AlN [R3m], at 2.5 GPa
functional: PBEsol
theoretical band gap: 3.7 eV
experiment: AlN (2H, P63mc) at ambient pressure: band gap 6.2 eV (direct)

YZn2Ga2 [I4/mmm], at 1.5 GPa
functional: r2SCAN+SOC
DOS near E_F (about ±0.2 eV): 0.232 states/eV per atom

ordered In0.75Al0.25Sb [Pm]
functional: HSE06
theoretical direct band gap: 0.717 eV

TiIr [Cmcm]
functional: PET-OMat-S (machine-learned potential)
bulk elastic modulus: 216 GPa

tetragonal GeO2
functional: r2SCAN
ρ: 6.223 g cm⁻³
mean distance to the closest neighbouring atom: 1.877 Å
lattice parameter a: 4.411 Å
c-axis length: 2.870 Å
average Ge-site bond length (6 nearest neighbors): 1.888 Å
experiment: density 6.239 g/cm³ (α, tetragonal, 293 K), a = 4.395, c = 2.859 Å (rutile)

CaPd2SiAs [I4mm]
functional: PET-OMat-S (machine-learned potential)
wavenumber of the lowest-lying optical phonon at the Brillouin zone centre (negative if imaginary): 90.23 cm^-1

BaPdGe3 [I4mm], -2% uniaxial strain along [110]
functional: r2SCAN
average strain perpendicular to the loading direction: 0.610 %

Na3BaCa2P2Sb [Amm2]
functional: AM05
mean atomic volume: 26 Å3/atom

HfMoB4 [P6/mmm]
functional: r2SCAN
ρ: 9.487 g cm⁻³
mean distance to the closest neighbouring atom: 2.010 Å
lattice parameter a: 3.104 Å
c-axis length: 6.663 Å
average Mo-site bond length (12 nearest neighbors): 2.418 Å

Li2ZrSe3 [C2/m]
functional: PET-OMAD-S (machine-learned potential)
mean atomic volume: 20 Å3/atom

RbNaCdSnS4 [I-4]
functional: HSE06
ΔH_f: -0.9 eV per atom

Mg4CuGa [I422], +3% biaxial strain in the (100) plane, other dimensions held
functional: HSE03
theoretical band gap: 0.0 eV

Mg4VO5 [I4/m]
functional: PET-OMat-S (machine-learned potential)
remark: not the ground state
Hill shear modulus: 109.5 GPa
isotropic Young's modulus in the Voigt–Reuss–Hill (VRH) scheme: 261.5 GPa
C11: 284.6 GPa
C12: 72.33 GPa
C13: 72.19 GPa
C33: 279.7 GPa

Hf2NbV5S12 [P1]
functional: MACE-MPA-0 (machine-learned potential)
Debye temperature from elastic constants: 303.5 K

ordered Si0.5Ge0.5 [I212121]
functional: PBEsol
mean atomic volume: 21 Å3/atom

ordered Ga0.25Al0.75As [I-42m]
functional: PBEsol
bulk elastic modulus: 72 GPa